Simulation summary

crystal & space group & case & method & remark & result \\
\hline
CuAu-ordered GaSb$_{0.5}$As$_{0.5}$ & No. 115 & O$_\text{Sb}$ defect & DD-RSH-CAM & further charges may be stable & (-1/+1) transition level above the valence band 0.08 eV; (-1/+1) transition level below the conduction band 0.61 eV \\
tetragonal In4 Ta1 Ti5 & No. 123 & - & r2SCAN + SOC & - & anisotropy constant K 0.13 MJ/m³; MAE 0.051 meV per magnetic atom \\
rhombohedral aluminum nitride (AlN) & No. 160 & - & r2SCAN meta-GGA & - & scattering efficiency of the strongest Raman line 19 ×10⁻⁹ per cm per sr; total Raman scattering efficiency 78 ×10⁻⁹ per cm per sr \\
tetragonal Cu1 Ga2 Rh4 V1 & No. 123 & - & r2SCAN meta-GGA & - & Curie-Weiss temperature θ$_{CW}$ 20 K \\
SnS2 & R-3m & Nb on Sn's site, site 6c at 0 0 0.44 & DD-RSH-CAM & - & (-1/0) acceptor level above the valence band 2.06 eV; (-1/0) acceptor level below the conduction band 0.59 eV \\
tetragonal Au2 Sn1 Zn2 & No. 127 & - & r2SCAN meta-GGA & - & EFG tensor eigenvalue V$_{zz}$ for Au -14.5 ×10²¹ V/m²; Au-site field-gradient asymmetry parameter 0.66; magnitude of C$_{Q}$(Au) 191 MHz; maximum gold nuclear quadrupole resonance (NQR) frequency 102 MHz \\
orthorhombic ordered In$_{0.2}$Al$_{0.8}$Sb & No. 44 & - & r2SCAN + SOC & - & undoped Seebeck coefficient at 600 K -139 uV/K \\
monoclinic Al4 O15 Sr6 Y2 & No. 5 & at 300 K & r2SCAN meta-GGA & - & phonon frequency below which 50% of the heat is carried 59 cm⁻¹ \\
monoclinic Al3 Mg2 Pt2 & No. 12 & - & r2SCAN meta-GGA & - & EFG tensor eigenvalue V$_{zz}$ for Pt 14.7 ×10²¹ V/m²; Pt-site field-gradient asymmetry parameter 0.80 \\
alpha-titanium nitride iodide & - & Nb$_\text{Ti}$ defect, in equilibrium with the phases into which the crystal would decompose & r2SCAN+rVV10 with HSE06 band edges & further charges may be stable & E$_{form}$ (E$_{F}$ at midgap) -0.37 eV \\
cubic Co1 Rh1 Ti1 Zn1 & No. 216 & - & r2SCAN + SOC & - & anisotropy constant K -0.46 MJ/m³; MAE -0.15 meV per magnetic atom \\
hexagonal As2 Ni1 Zr2 & No. 194 & n-type carriers & r2SCAN + SOC & The undoped crystal's own electrons and holes change the coefficient by 10 μV/K or more up to 10²¹ per cm³ at 300 K, up to 10²¹ at 600 K and up to 10²¹ at 900 K, and the second set's often at heavier doping and lower temperature too. Those values hang on the overlap, and on giving electrons and holes the same relaxation time. r2SCAN can close a real gap. HSE06 gives these bands no gap & maximum power factor divided by relaxation time at 300 K 6.5 ×10¹⁰ W/(m K² s) \\